Simulation summary

[r2SCAN+rVV10] Ge(100)(2×1) with two Br atoms per dimer (one on each Ge), etch step F2(g) → 2 F (near the surface, with no covalent bond to it), with none of the surface's bonds parted (the first reaction of F2 near the Ge-Ge dimer bond of (*Ge)2(*GeBr)GeBr), supercell cross-section 1.28 nm² (remark: its k-points omit Γ, so the gap may be too wide): energy of the highest occupied state of the initial slab, referenced to vacuum = -6.04 eV, slab LUMO energy vs. vacuum before the reaction step = -4.78 eV
[r²SCAN] In-Ga-O in the amorphous phase (In:Ga at. ratio 1:5), Ga atom (neighbours O at 1.83, 1.84, 1.99 and 2.26 Å; H at 1.57 Å; nearest metal In at 3.05 Å; 1.57 Å from the defect) at interstitial H (charge -1; as H on metal; nearest metals Ga at 1.6 Å, In at 2.1 Å, Ga at 3.0 Å, Ga at 3.0 Å and Ga at 3.3 Å) (remark: not checked against measurements; a learned potential made the glass; usually not the lowest form at this charge; without the cell's charged background, about 0.2 eV higher per unit of positive charge; with the core hole its sign may differ): ΔEB(Ga 1s, initial state) with respect to the pristine-film Ga average = -0.39 eV, defect-induced initial-state shift in the Ga 1s binding energy of the same atom = -0.43 eV
[LAK ΔSCF on r2SCAN geometries] non-crystalline Ga2O3, O atom (neighbours Ga at 1.81 Å (which has 4 O), Ga at 1.83 Å (4 O), Ga at 1.90 Å (3 O); 3.01 Å from the defect) at an O vacancy with one H 2.6 Å away (charge -1; as H on metal; the missing O was bonded to 4 Ga; the metals nearest to the vacant site are Ga at 1.5 Å, Ga at 1.8 Å, Ga at 2.3 Å, Ga at 2.3 Å and Ga at 3.3 Å) (remark: not checked against measurements; a learned potential made the glass; metals trap two of the electrons; without the cell's charged background, about 0.2 eV higher per unit of positive charge): O 1s core-level binding energy shift relative to the O average in the defect-free film = -0.13 eV
[r²SCAN] cubic Sc2O3 (Ia-3), vacancy of Sc, on the Sc site with 6 O neighbours at a mean 2.12 Å, net spin 1 μB at charge 0 and 0 μB at charge -1 (remark: one charge is never the lowest (negative U); such barriers missed their lab check, and real ones can be far lower): classical electron-capture energy barrier from the crossing of the configuration-coordinate curves, initial charge 0 = 0.66 eV, Marcus-theory energy barrier to electron capture, initial charge 0 = 0.83 eV, Marcus barrier for valence-band hole capture by the -1 charge state = 0.00 eV
[RPBE//r2SCAN+rVV10] H-terminated Ge(110), neutral Bi atom on Ge's site, periodic surface cell, 1.36 nm² (remark: r2SCAN+rVV10 missed its lab check): E_seg (layer 6 → top layer), negative if favorable = -0.31 eV, E_seg (layer 6 → layer 2), negative if favorable = -0.18 eV, segregation energy from the sixth atomic layer to the third atomic layer, negative if favourable = -0.02 eV, layer-6-to-layer-4 segregation energy, negative values favour segregation = -0.02 eV, E_seg, layer 6 → top layer, with loss of that site's H as ½ H2 (negative for favourable segregation) = -1.70 eV
[optB86b-vdW on r2SCAN geometries] Ta2AlC (P63/mmc), Nb on the Al site (NbAl) (remark: not checked against measurements): dissolution energy of Nb with elemental bulk Nb and Al as reference states = 0.94 eV
[r2SCAN+rVV10] α-cristobalite SiO2(101) slab bearing 4.9 single silanols (≡Si-OH) per square nanometer of surface, band of the symmetric C-H stretch of CH3 bonded to Al (4 modes per cell) at the reacting site after the step O-SiMe3* + Al2Me6 → O-Al2Me5* + SiMe4 (earlier: SiMe3(NMe2) binds at O-H and loses NMe2 as HNMe2), supercell cross-section 1.6 nm² (remark: such values missed their lab check in r2SCAN+rVV10; the product may have lower forms): minimum harmonic wavenumber among the band's modes = 2979 cm⁻¹, highest harmonic normal-mode frequency within the band = 2995 cm⁻¹
[r2SCAN-D4/SMD//B3LYP-D4 with no outer waters] complexation equilibrium [Mn(C2O4)(H2O)4](aq) + C2O4²⁻(aq) ⇌ [Mn(C2O4)2(H2O)2]²⁻(aq) + 2 H2O, ligand, in any protonation state: oxalate (remark: the same calculation in ωB97M-V/SMD missed its lab check; the method's mean absolute error on like measurements is 10.1 log units): log K for binding at 25 °C = 8.6
[RPBE on r2SCAN geometries] substitutional Y on the Ti site in amorphous Ti38B25N37, averaged over sites (remark: not checked against measurements; a learned potential made the glass; sites were chosen for an easy hop of the host's atom): activation barrier for a jump into an adjacent vacant Ti site = 0.31 eV
[rev-vdW-DF2] CHOH adsorbed on the Ir(211) surface precovered with 1.8 × 10^14 CH2CHCH2/cm², cell cross-section 1.09 nm^2: smallest bond length between C of the adsorbate and Ir of the surface = 2.08 angstrom, C–H bond length in the adsorbate = 1.10 angstrom, C–O bond length in the adsorbate = 1.37 angstrom, O–H bond length in the adsorbate = 0.99 angstrom
[HSE06 on r2SCAN geometries] amorphous InGaZnO4 quenched at 270 K/ps, Zn atom (neighbours O at 1.93, 1.94 and 2.01 Å; nearest metal Ga at 2.71 Å; 2.25 Å from the defect) at an O vacancy holding one H (charge 0; as H on metal; the missing O was bonded to 1 In, 1 Ga and 1 Zn; nearest metals Ga at 1.3 Å, Zn at 2.2 Å, In at 2.3 Å, In at 3.1 Å and Ga at 3.5 Å) (remark: a learned potential made the glass; it may ionize in a larger cell; this form is never the stable one in HSE06): Ns↑ − Ns↓ in the atom's PAW sphere = 0.029 electrons, α minus β p-electron population in the atom's PAW sphere = 0.038 electrons, nd↑ − nd↓ in the atom's PAW sphere = 0.017 electrons
[r²SCAN] Al- and Nb-codoped o-HfO2 (Pca2₁), Al at 6.25% and Nb at 6.25% of the cation sublattice, 0% biaxially strained (001) film, disorder represented by a single Hf28Al2Nb2O64 SQS, concerted polarization flip, polar and spacer layers exchanging roles (remark: not checked against measurements): polarisation switching barrier = 33.6 meV per formula unit, ΔE between final and initial polarization states, E_final − E_initial, with dopants kept on their original sites = 9.0 meV per formula unit, half of the polarisation reversal 2P_s along the c-axis = 46.0 μC/cm²
[r²SCAN] Ga-Zn-O in the amorphous phase (Ga:Zn at. ratio 1:2), Zn atom (bonded to 4 O; 3.24 Å from the defect) at an O vacancy (charge +2; the missing O was bonded to 1 Ga and 2 Zn; nearest metals Zn at 1.7 Å, Ga at 2.6 Å, Zn at 3.1 Å, Zn at 3.2 Å and Ga at 3.3 Å) (remark: such values missed their lab check; a learned potential made the glass): ⁶⁷Zn quadrupole coupling C_Q (eQV_zz/h) = 23.8 MHz, electric field gradient asymmetry parameter = 0.37
[HSE06-D3(BJ)//r2SCAN+rVV10] H/Si0.5Ge0.5(100)-(2×1) at a coverage of one H on each dimer atom, etch step (*GeH)(*Si)2SiH + F2(g) → (*GeH)(*Si)SiHF + *SiF (F2 breaking the Si-Si back bond), Si site with initial bond lengths Si–H 1.49 Å, Si–Si 2.35 and 2.36 Å, Si–Ge 2.46 Å, cleavage of the 2.36 Å bond, 1.22 nm² surface cell (remark: its k-points omit Γ, so the gap may be too wide; one random arrangement of the alloy): calculated pre-reaction bandgap of the thin slab with surface states = 2.07 eV, energy of the highest occupied state of the initial slab, referenced to vacuum = -5.26 eV, slab LUMO energy vs. vacuum before the reaction step = -3.19 eV, calculated electronic gap of the thin product slab (surface states included, no gas-phase products present) = 2.13 eV, vacuum-referenced energy of the slab's highest occupied state after reaction and desorption of any volatile product = -5.54 eV, lowest unoccupied orbital energy ε_LUMO of the slab relative to E_vac (post-step, any volatile product removed) = -3.41 eV
[rev-vdW-DF2] SiH4* + I* → SiH3* + HI* step on Si-terminated TaSi2(10-12) bearing an I precoverage of 6.5 atoms per nm², cell cross-section 1.53 nm^2 (remark: this method missed its lab check on clean surfaces' barriers; the surface itself rearranges; an adsorbed state may be short-lived; the barrier may be far too high, as the path may not begin at the reactant's lowest pose; the search may have missed a lower arrangement of the layer): activation energy relative to the separately adsorbed reactants = 1.43 eV
[HSE] β-silicon nitride, Bi on the Si site (BiSi), charge 0, spin 1/2, about Cs symmetry, nucleus: N with 2 Si at 1.68 to 1.69 Å and 1 Bi at 2.09 Å, 3.48 Å from the atom with the most spin (remark: this charge is never the stable one): principal component of A(¹⁴N) with the smallest absolute value = 30.2 MHz, principal component of A(¹⁴N) with the second-largest magnitude = 30.3 MHz, ¹⁴N HFC tensor principal value of greatest magnitude = 54.8 MHz, core-polarization contribution to the ¹⁴N isotropic hyperfine coupling constant = -7.53 MHz
[ωB97X-D3(BJ)] gaseous PtCl2(tmeda), name: dichloro(tetramethylethylenediamine)platinum: zero-point energy correction = 6.338 eV
[r2SCAN ΔSCF] rhombohedral perovskite lanthanum aluminate, Ti on the Al site (TiAl), charge +1, atom: Al with 6 O at 1.88 to 1.91 Å, 3.8 Å from the defect (remark: such values missed their lab check, which had only other elements): Al 2p core-level shift relative to the perfect crystal = 0.09 eV, initial-state Al 2p binding-energy shift with respect to the pristine crystal = 0.11 eV, final-state contribution to the Al 2p core-level shift relative to the perfect crystal = -0.02 eV
[PBE0-D3(BJ) on r2SCAN+rVV10 geometries] glassy GeS2, reaction S-S + NH3 → S-NH2 + H-S of one molecule with one S-S bond, representative 2.06 Å S–S bond, attacked S with 1 S + 1 Ge neighbours, leaving S with 1 S + 1 Ge at 94° to the bond (remark: barely checked against measurements; a learned potential made the glass; other bonds change too; probably about 0.2 eV too low, to judge by coupled cluster on molecules; the highest of 2 saddles; includes the molecule's move from another atom, where it may react more easily): E_act with respect to the molecule's most favorable state next to the bond = 2.06 eV
[HSE06 on r2SCAN+rVV10 geometries] FE o-phase HfO2 (Pca2_1) containing substitutional La (12.5% of cations, filling adjacent bc cation planes in turn) and compensating O vacancies (3.12% of O sites), uniform P → −P switching, polar ↔ spacer layer conversion, unstressed Hf28La4O62 cell (remark: not checked against measurements): polarisation switching barrier = 69.6 meV per formula unit
[RPBE//rev-vdW-DF2] SiHCl2 adsorbed on Si-terminated MnP-type RhSi(011) (axes b < a < c) precovered with 4.4 CH2CHCH2 per nm², cell cross-section 1.58 nm^2 (remark: the same calculation in rev-vdW-DF2 missed its lab check on clean surfaces; the layer rearranges into a higher form than its reference, and a lower one may exist; an adsorbed state may be short-lived): adsorption energy relative to that on the clean surface (positive = destabilized) = 1.69 eV
[PBE0-D3(BJ) on r2SCAN+rVV10 geometries] glassy TeO2, reaction Te-O + NH3 → Te-NH2 + H-O of one molecule with one Te-O bond, scissile bond of 2.12 Å chosen to give a low-energy product, attacked Te center 4-fold coordinated by O, departing O 2-fold by Te with a bond angle of 141° (remark: not checked against measurements; a learned potential made the glass; other bonds change too): reactant complex energy with respect to the isolated molecule and the empty glass = 1.07 eV
[HSE] silicon-I, Au–Fe complex (Au_Si–Fe_i), net charge +1, S = 1 spin state, roughly Cs-symmetric (remark: may be spin-contaminated): N↑ − N↓ summed over all Au atoms = -0.19 electrons, N↑ − N↓ summed over all Fe atoms = 2.88 electrons, N↑ − N↓ summed over all Si atoms = -0.69 electrons
[HSE06-D3(BJ)//r2SCAN+rVV10] bare Cu2O(111), reaction Cu* + HCl(g) + 2 CO(g) → Cu vacancy holding 1 H + CuCl(CO)2(g) at a top Cu atom (originally bonded to 1 O), 1.24 nm² cell (remark: not checked against measurements; its electronic state is in doubt): energy change of the overall reaction per etched atom = 0.12 eV